{"formula": "BiSbTe3", "sg": "P2/m, #10", "case": "substitutional C impurity at the Te site (C_Te), ordered alloy, lattice site 1a, coordination shell Sb ×4, Bi ×2 at avg. 3.21 Å", "xc": "DD-RSH-CAM + a hydrogenic model with r²SCAN's band mass", "remark": "an unsure finite-size correction; spin-orbit coupling matters here, and is left out; this method missed its lab check", "(0/-) thermodynamic transition level above the valence band edge [eV]": 0.00, "(0/-) thermodynamic transition level below the conduction band edge [eV]": 0.47, "(-/2-) thermodynamic transition level above the valence band edge [eV]": 0.00, "(-/2-) thermodynamic transition level below the conduction band edge [eV]": 0.47}
{"formula": "vanadium nitride V2N", "sg": "P-31m, #162", "case": "substitutional Rh impurity at the vanadium site (Rh_V), chemical-potential range limited by precipitation of the pure elements or by vacancies forming spontaneously, without other compounds as competing phases", "xc": "RPBE on r²SCAN geometries", "remark": "not checked against measurements", "defect formation energy of dissolved Rh, V-rich chemical potentials, bulk Rh reference [eV]": 2.16, "defect formation energy of dissolved Rh, N-rich chemical potentials, bulk Rh reference [eV]": 0.89}
{"formula": "TS for inward diffusion of N at Pt(111)", "case": "the least strongly bound of 10.6 N/nm² adsorbed atoms (5 per cell), the others staying on the surface, on the path between its preferred site in the top 2.15 Å and its preferred site 2.15 to 4.3 Å below the surface", "xc": "rev-vdW-DF2", "lower of the two N vibrational frequencies perpendicular to the path (host atoms fixed) [cm⁻¹]": 426, "N vibrational frequency (higher of two transverse modes, frozen lattice) [cm⁻¹]": 548}
{"formula": "reaction Cu(dmap)2* → Cu(dmap)* + dmap* on Al-terminated θ-CuAl2(001) precovered with 10.9 O per nm²", "case": "1.83 nm² cell, dmap: 1-dimethylamino-2-propoxide", "xc": "harmonic transition-state theory on rev-vdW-DF2", "remark": "this method missed its lab check on clean surfaces' barriers; the surface itself rearranges; the layer rearranges into a lower form than its reference; the layer has a lower arrangement that the search missed; the layer rearranges into a higher form than its reference, and a lower one may exist", "log10 of the reverse rate coefficient in s⁻¹ per surface site at 300 °C, for unit coverages of the reacting species": -12.4}
{"formula": "adsorbate-free InP(111)A in its (2×2) phase", "case": "reaction GaCl3(g) → GaCl2* + Cl* (dissociative adsorption; GaCl2 goes to the P atom and Cl to the In atom) at two bonded surface atoms (bare In and bare P), A = 1.80 nm² per surface cell", "xc": "HSE06-D3(BJ)//r²SCAN+rVV10", "remark": "not checked against measurements", "E_ads before reaction (negative = bound) [eV]": -2.36, "reaction energy at the most stable site found, from separated reactants to product [eV]": -0.51}
{"formula": "MoBr4 adsorbed on Mo(110) with an O precoverage of 10.7 nm⁻²", "case": "in-plane cell area 1.12 nm²", "xc": "RPBE//rev-vdW-DF2", "remark": "the same calculation in rev-vdW-DF2 missed its lab check on clean surfaces; a bond is so stretched that an adsorbate may be little more than its pieces; the layer rearranges into a higher form than its reference, and a lower one may exist; it may split as it lands; the layer has a lower arrangement that the search missed", "E_ads (negative if bound) [eV]": -0.48}
{"formula": "interstitial H near the interface of pseudomorphic In0.5Ga0.5As on InP(001)", "case": "3.1 Å into the In0.5Ga0.5As from interface 1, bonded to 1 As at charge +1, bonded to 1 Ga at charge -1", "xc": "hybrid DFT (HSE06)", "remark": "one site in one model", "M_tot (spin) for charge state +1 [μB]": 0.00, "H–As bond length, the shortest bond of the H atom, in charge state +1 [Å]": 1.530, "atomic charge of H in the intrinsic atomic orbital basis, charge state +1 [e]": -0.04}
{"formula": "subsurface interstitial O under the Al/Ru-terminated RuAl(110) surface", "case": "the most weakly bound atom of an adsorbed layer of 10.5 O atoms/nm² (8 per cell), with the others left on the surface, most stable site up to 2.15 Å deep", "xc": "rev-vdW-DF2", "maximum displacement of a substrate atom due to all O atoms in the supercell [Å]": 0.99, "substrate distortion energy E_dist per cell from all oxygen atoms combined [eV]": 2.13}
{"formula": "fully strained Si0.5Ge0.5 on Si(001)", "case": "Si atom (bonded to 3 Si at 2.33 to 2.34 Å and 1 Ge at 2.38 Å; 2.6 Å from the defect's centre; 0.7 Å into the Si from the interface) at interstitial H (charge -1; 0.5 Å into the Si from the interface) in a stack", "xc": "hybrid DFT (HSE06)", "remark": "one small model of the interface", "q_IAO(Si) in the ground state [e]": 0.01}
{"formula": "amorphous ternary oxide containing indium and zinc in a mole ratio of 1 to 2", "case": "O atom (bonded to 2 In and 2 Zn; 2.78 Å from the defect) at an O vacancy holding one H (charge -1; as H on metal; the missing O was bonded to 2 In and 2 Zn; nearest metals In at 1.9 Å, Zn at 2.1 Å, Zn at 2.1 Å, In at 2.2 Å and Zn at 3.5 Å)", "xc": "HSE06 on r²SCAN geometries", "remark": "such values missed their lab check; a learned potential made the glass; it may ionize in a larger cell; metals trap two of the electrons, and in HSE06 such forms are almost never as stable as charge +1", "¹⁷O C_Q [MHz]": 4.13}
{"formula": "WC-type NTa", "case": "Re-vacancy pair (Re_Ta–V_Ta), ground-state configuration along the migration path", "xc": "RPBE", "remark": "a rival form or path lies close; not checked against measurements", "V_rel [Å³]": -6.3}
{"formula": "hydrogenated amorphous silicon carbide (SiC:H) with 42% H (modelled as Si40C44H60)", "case": "reaction Si-CH3 + HBr → Si-Br + CH4 of one molecule with one Si-CH3 bond, mean over 3 typical bonds", "xc": "PBE0-D3(BJ) on r²SCAN+rVV10 geometries", "remark": "the same calculation in r2SCAN+rVV10 missed its lab check on reaction energies; the glass is a bond-switching model", "net reaction energy (zero at infinitely separated molecule and glass, byproduct evolved as free gas, exothermic negative) [eV]": -1.28}
{"formula": "freestanding ZrO2 membrane with (011) faces and 8 cation layers, derived from the polar oIII polymorph (Pca2_1)", "case": "clean slab at -3% equibiaxial strain, polar axis along [001]", "xc": "r²SCAN+rVV10", "remark": "not checked against measurements", "xx component of the bulk stress tensor at equal strain (x along the 5.12 Å in-plane cell vector, positive for tension) [GPa]": -12.80, "σ_yy of the identically strained bulk (in-plane y ⊥ 5.12 Å lattice vector, tensile > 0) [GPa]": -10.58, "magnitude of the in-plane shear stress along the 5.12 Å cell edge in the bulk crystal at the same strain [GPa]": 0.00}
{"formula": "amorphous ternary oxide containing indium and gallium in a mole ratio of 1 to 1", "case": "O atom (bonded to 2 In and 1 Ga; 2.84 Å from the defect) at an O vacancy (charge +2; the missing O was bonded to 2 In and 1 Ga; nearest metals In at 1.9 Å, In at 2.3 Å, Ga at 2.6 Å, Ga at 3.1 Å and In at 3.2 Å)", "xc": "HSE06 on r²SCAN geometries", "remark": "such values missed their lab check; a learned potential made the glass", "¹⁷O C_Q [MHz]": 4.45}
{"formula": "Ga2O3 in the amorphous phase", "case": "O atom (neighbours Ga at 1.80 Å (which has 4 O), Ga at 1.84 Å (4 O), Ga at 2.10 Å (5 O); 2.5 Å from the defect) at an O vacancy (charge 0; the missing O was bonded to 4 Ga; nearest metals Ga at 1.2 Å, Ga at 1.7 Å, Ga at 2.2 Å, Ga at 2.5 Å and Ga at 3.5 Å), spectrum broadened by 1 eV, photon energies calibrated using the experimental ZnO peak", "xc": "r²SCAN with a full core hole", "remark": "such values missed their lab check; a learned potential made the glass", "oxygen K-edge XAS onset (0.25 Mb cross-section threshold) [eV]": 532.49, "absorption-weighted mean photon energy ⟨E⟩ at the O K edge from 528 to 548 eV [eV]": 538.87, "X-ray absorption peak energy E_p (O K edge, 1st of 4 peaks) [eV]": 533.8, "O K-edge XAS peak position (peak 2 of 4) [eV]": 536.7, "O K-edge photoabsorption peak location (no. 3 of 4) [eV]": 543.3, "4th peak energy in O K-XANES (of 4 peaks) [eV]": 546.7}
{"formula": "Mg and Ge co-doped wurtzite AlN (25% and 25% of cation sites, respectively)", "case": "zero stress, single Al24Mg12Ge12N48 SQS, lowest-energy unconstrained switching path found, 48 f.u. reversed", "xc": "DFT (PBEsol)", "remark": "not checked against measurements", "transition-state energy for polarization switching, relative to the initial polar state [meV per formula unit]": 89.5}
{"formula": "alpha-Al2O3", "sg": "R-3c, #167", "case": "substitutional Be impurity at the Al site (Be_Al), charge +2, C3 symmetry, atom: the defect's Be, with 3 O as neighbours", "xc": "DFT (r2SCAN)", "remark": "the ground state's spin is unsure", "largest principal self-force constant with all other atoms frozen [eV/Å²]": 20.7, "on-site IFC (intermediate axis, other atoms fixed) [eV/Å²]": 20.5, "lowest eigenvalue of the single-atom Hessian (all other atoms frozen) [eV/Å²]": 5.89}
{"formula": "gas-phase ligand exchange between SiH2Br2 and BH3 to form SiH3Br and BH2Br", "xc": "r²SCAN-D4//ωB97X-D3(BJ)", "remark": "not checked against measurements", "activation enthalpy ΔH‡ at 298 K for the singlet pathway from isolated reactants [kJ/mol]": 23.4}
{"formula": "amorphous ternary oxide containing indium and gallium in a mole ratio of 1 to 5", "case": "O atom (bonded to 3 Ga; 3.32 Å from the defect) at interstitial H (charge +1; as a hydroxyl; nearest metals Ga at 2.3 Å, Ga at 2.5 Å, Ga at 2.6 Å, Ga at 2.7 Å and Ga at 2.9 Å)", "xc": "DFT (r2SCAN)", "remark": "such values missed their lab check; a learned potential made the glass", "¹⁷O C_Q [MHz]": 4.93, "asymmetry η_Q of the quadrupole coupling tensor": 0.62}
{"formula": "amorphous In-Ga-Zn oxide (In:Ga:Zn = 1:2:1)", "case": "O atom (neighbours Ga at 1.82 Å (which has 4 O), Ga at 1.84 Å (5 O), Ga at 2.08 Å (5 O)), defect-free, quenched sample 6, 1 eV broadening, energy scale calibrated to ZnO's measured peak", "xc": "r²SCAN with a full core hole", "remark": "such values missed their lab check; a learned potential made the glass", "oxygen K-edge XAS onset (0.25 Mb cross-section threshold) [eV]": 532.63, "absorption-weighted mean photon energy ⟨E⟩ at the O K edge from 528 to 548 eV [eV]": 538.93, "X-ray absorption peak energy E_p (O K edge, 1st of 3 peaks) [eV]": 534.9, "O K-edge XAS peak position (peak 2 of 3) [eV]": 536.9, "O K-edge photoabsorption peak location (no. 3 of 3) [eV]": 545.6}
{"formula": "Ir(CH2CHCH2)(CO)3 adsorbed on Ir(111) with an O precoverage of 7.4 nm⁻²", "case": "in-plane cell area 1.61 nm²", "xc": "r²SCAN+rVV10//rev-vdW-DF2", "remark": "the same calculation in rev-vdW-DF2 missed its lab check on clean surfaces; a ligand is bound by another atom than usual; an adsorbed state may be short-lived", "E_ads (negative if bound) [eV]": -3.23}
{"formula": "single Ti atom adsorbed at an A-type, square-microfaceted step of Al(111)", "xc": "transition-state theory on r²SCAN+rVV10", "remark": "this method missed its lab check on barriers; the adatom is metastable, as it's lower once it enters or rearranges the surface; only a scale, as the barrier is under 3 kT", "intralayer hop rate per path on the terrace, 400 °C [s⁻¹]": 2.9e+11}
{"formula": "clean (001) facet of monoclinic WO3", "case": "reaction H2O → OH* + H* (dissociative adsorption), A = 1.08 nm² per surface cell", "xc": "transition-state theory on RPBE//r²SCAN+rVV10", "remark": "r2SCAN+rVV10 missed its lab check on barriers", "log10 r (r in s⁻¹ per free site), from the gas phase at 1 Torr and 200 °C": -8.1, "log10 r (r in s⁻¹ per free site), from the gas phase at 1 Torr and 300 °C": -6.4, "log10 r (r in s⁻¹ per free site), from the gas phase at 1 Torr and 400 °C": -5.2, "log10 k_ads→TS (k in s⁻¹) at 100 °C": -3.4, "log10 k_ads→TS (k in s⁻¹) at 200 °C": -0.1, "log10 k_ads→TS (k in s⁻¹) at 300 °C": 2.1}
{"formula": "wurtzite AlN", "sg": "P63mc", "case": "Y on Al's site next to a vacancy of N, charge +2, spin 1/2, about Cs symmetry, nucleus: Al with 4 N at 1.82 to 2.22 Å, 3.82 Å from the atom with the most spin", "xc": "PBEsol on HSE06 geometries", "²⁷Al C_Q [MHz]": 22.2, "N↑ − N↓ in the atom's Voronoi cell [electrons]": 0.052}